TiGeSi in P2, at 8 GPa | DFT (PBE) | volume: 14.3 Å³/atom